Calculated properties

According to r2SCAN, Sc2LiO3 (C2/m) has a bulk modulus of 151 GPa.